ωB97X-D3(BJ) predicts that the gas-phase Mo(C2H5)Cl3 + Zn(C2H5)2 ligand-exchange product complex before dissociation into Mo(C2H5)2Cl2 and Zn(C2H5)Cl (spin triplet) has an entropy at 298 K and 1 bar relative to the separated reactants of -219.5 J/(mol K), a Mo-C distance (additional bond between the two reactants) of 2.43 Å, a Mo-C Mayer bond order (additional bond between the two reactants) of 0.28, a Mo-H distance (additional bond between the two reactants) of 2.00 Å, a Mo-H Mayer bond order (additional bond between the two reactants) of 0.22 and a Cl-Zn distance (additional bond between the two reactants) of 2.34 Å.

ωB97X-D3(BJ) predicts that the reactant complex of the gas-phase ligand exchange Hf(N(CH3)2)3Cp + SiH2Cl2 → Hf(N(CH3)2)2CpCl + SiH2ClN(CH3)2 (calculated as a singlet) has an entropy at 298 K and 1 bar relative to the separated reactants of -222.8 J/(mol K), a Hf-Si distance (additional bond between the two reactants) of 3.09 Å, a Hf-Si Mayer bond order (additional bond between the two reactants) of 0.19, a Hf-H distance (additional bond between the two reactants) of 2.03 Å, a Hf-H Mayer bond order (additional bond between the two reactants) of 0.36 and a total Hirshfeld charge on the first reactant's atoms of 0.26 e.

ωB97X-D3(BJ) predicts that a ligand-exchange intermediate for RhCl(CO)2(g) + BBr3(g) → RhBr(CO)2(g) + BBr2Cl(g) (singlet, with both the reactant and the product bonds) has an entropy at 298 K and 1 bar relative to the separated reactants of -173.6 J/(mol K) and a total Hirshfeld charge on the first reactant's atoms of 0.21 e.

ωB97X-D3(BJ) predicts that the gas-phase adduct of PtCl2(CO) with SiHCl3 preceding oxidative addition to form PtH(SiCl3)Cl2(CO) (calculated as a singlet) has an entropy at 298 K and 1 bar relative to the separated reactants of -163.1 J/(mol K), a Pt-Cl distance (additional bond between the two reactants) of 2.41 Å, a Pt-Cl Mayer bond order (additional bond between the two reactants) of 0.38 and a total Hirshfeld charge on the first reactant's atoms of -0.19 e.

ωB97X-D3(BJ) gives the reactant complex of the gas-phase oxidative addition Ru(chd)(CO)2 + H2S → RuH(chd)(SH)(CO)2 (singlet; chd: 1,3-cyclohexadiene) an entropy at 298 K and 1 bar relative to the separated reactants of -152.1 J/(mol K) and a total Hirshfeld charge on the first reactant's atoms of -0.17 e.

ωB97X-D3(BJ) predicts that the pre-reactive complex for gas-phase ligand exchange between Zr(CH3)3Cl and Al(CH3)3 to form Zr(CH3)4 and Al(CH3)2Cl (calculated as a singlet) has an entropy at 298 K and 1 bar relative to the separated reactants of -209.4 J/(mol K), a Zr-Al distance (additional bond between the two reactants) of 2.67 Å, a Zr-Al Mayer bond order (additional bond between the two reactants) of 0.25, a Zr-C distance (additional bond between the two reactants) of 2.62 Å, a Zr-C Mayer bond order (additional bond between the two reactants) of 0.36 and a C-Al distance (additional bond between the two reactants) of 2.03 Å.

ωB97X-D3(BJ) gives the initial complex formed between In(NH2)2Cl and NH3 in the gas phase before protolytic cleavage to In(NH2)3 and HCl (calculated as a singlet) an entropy at 298 K and 1 bar relative to the separated reactants of -135.6 J/(mol K) and a total Hirshfeld charge on the first reactant's atoms of -0.26 e.

ωB97X-D3(BJ) gives a ligand-exchange intermediate for Ru(CH3)2Cl2(g) + Al(CH3)3(g) → Ru(CH3)3Cl(g) + Al(CH3)2Cl(g) (multiplicity = 3, bonds present: both old and new) an entropy at 298 K and 1 bar relative to the separated reactants of -195.0 J/(mol K), a Ru-Al distance (additional bond between the two reactants) of 2.54 Å, a Ru-Al Mayer bond order (additional bond between the two reactants) of 0.29, a Ru-C distance (additional bond between the two reactants) of 2.63 Å, a Ru-C Mayer bond order (additional bond between the two reactants) of 0.24 and a total Hirshfeld charge on the first reactant's atoms of -0.05 e.

ωB97X-D3(BJ) gives the ZrCl4···CH3CH(CH3)OH reactant complex on the gas-phase protonolysis pathway to Zr(CH3CH(CH3)O)Cl3 + HCl (calculated as a singlet) an entropy at 298 K and 1 bar relative to the separated reactants of -162.2 J/(mol K) and a total Hirshfeld charge on the first reactant's atoms of -0.25 e.

ωB97X-D3(BJ) predicts that the reactant complex of the gas-phase ligand exchange MoO2(acac)2 + BH3 → MoH(O)2(acac) + BH2OC(CH3)(CHC(CH3)(O)) (singlet; acac: acetylacetonate) has an entropy at 298 K and 1 bar relative to the separated reactants of -145.9 J/(mol K), a O-B distance (additional bond between the two reactants) of 1.58 Å, a O-B Mayer bond order (additional bond between the two reactants) of 0.56 and a total Hirshfeld charge on the first reactant's atoms of 0.38 e.

ωB97X-D3(BJ) gives the reactant complex of the gas-phase oxidative addition CuCp + HCl → CuHCpCl (calculated as a singlet) an entropy at 298 K and 1 bar relative to the separated reactants of -97.4 J/(mol K) and a total Hirshfeld charge on the first reactant's atoms of -0.16 e.

ωB97X-D3(BJ) gives an intermediate complex in the gas-phase protolytic reaction between SiCl(NH2)3 and NH3 forming Si(NH2)4 and HCl (spin multiplicity 1, reacting bonds limited to the existing H-N and the new Si-N) an entropy at 298 K and 1 bar relative to the separated reactants of -155.9 J/(mol K) and a total Hirshfeld charge on the first reactant's atoms of -0.28 e.

ωB97X-D3(BJ) gives the initial complex formed between ScBr2I and HI in the gas phase before protolytic cleavage to ScBrI2 and HBr (calculated as a singlet) an entropy at 298 K and 1 bar relative to the separated reactants of -133.6 J/(mol K) and a total Hirshfeld charge on the first reactant's atoms of -0.31 e.

ωB97X-D3(BJ) predicts that the reactant complex of the gas-phase protolysis ScCp2Cl + HCOOH → Sc(HCOO)CpCl + CpH (calculated as a singlet) has an entropy at 298 K and 1 bar relative to the separated reactants of -181.2 J/(mol K), a Cl-H distance (additional bond between the two reactants) of 1.94 Å, a Cl-H Mayer bond order (additional bond between the two reactants) of 0.21 and a total Hirshfeld charge on the first reactant's atoms of -0.11 e.

ωB97X-D3(BJ) gives an intermediate complex in the gas-phase protolytic reaction between Pt(CH2CHCH2)2 and HI forming Pt(CH2CHCH2)I and CH3CHCH2 (S = 0, has the new Pt–I bond and the Pt–C bond to be cleaved, lacks the other reacting bonds) an entropy at 298 K and 1 bar relative to the separated reactants of -140.8 J/(mol K), a Pt-H distance (additional bond between the two reactants) of 1.56 Å, a Pt-H Mayer bond order (additional bond between the two reactants) of 0.81 and a total Hirshfeld charge on the first reactant's atoms of 0.36 e.

ωB97X-D3(BJ) gives the reactant complex of the gas-phase protolysis HfI4 + CH3C(O)OH → Hf(CH3C(O)O)I3 + HI (singlet) an entropy at 298 K and 1 bar relative to the separated reactants of -152.0 J/(mol K) and a total Hirshfeld charge on the first reactant's atoms of -0.22 e.

ωB97X-D3(BJ) predicts that the pre-reactive complex for gas-phase ligand exchange between ZrF4 and SiH(CH3)3 to form ZrHF3 and SiF(CH3)3 (calculated as a singlet) has an entropy at 298 K and 1 bar relative to the separated reactants of -132.1 J/(mol K) and a total Hirshfeld charge on the first reactant's atoms of -0.16 e.

ωB97X-D3(BJ) gives the reactant complex of the gas-phase ligand exchange NiCp(NO) + Al(CH3)3 → Ni(CH3)(NO) + Al(CH3)2Cp (calculated as a singlet) (remark: spin-contaminated) an entropy at 298 K and 1 bar relative to the separated reactants of -154.0 J/(mol K), a total Hirshfeld charge on the first reactant's atoms of 0.15 e and a magnitude of the net spin population on the first reactant's atoms of 0.02.

ωB97X-D3(BJ) gives the product complex of the gas-phase reaction Ru(C2H5)Cp(CO)2 + Si(OH)3(Si(OH)3) → Ru(Si(OH)3)Cp(CO)2 + Si(OH)3(CH2CH3) (singlet; second reactant: a molecular model of an oxygen vacancy, which is an Si-Si bond; surface modeled: silica) an entropy at 298 K and 1 bar relative to the separated reactants of -208.9 J/(mol K) and a total Hirshfeld charge on the first reactant's atoms of 0.14 e.

ωB97X-D3(BJ) predicts that the product complex of the gas-phase ligand exchange Al(C2H5)2(CH3) + Al(CH3)3 → Al(C2H5)(CH3)2 + Al(C2H5)(CH3)2 (calculated as a singlet) has an entropy at 298 K and 1 bar relative to the separated reactants of -215.1 J/(mol K), a Al-Al distance (additional bond between the two reactants) of 2.55 Å, a Al-Al Mayer bond order (additional bond between the two reactants) of 0.25, a Al-C distance (additional bond between the two reactants) of 2.13 Å, a Al-C Mayer bond order (additional bond between the two reactants) of 0.60 and a total Hirshfeld charge on the first reactant's atoms of -0.15 e.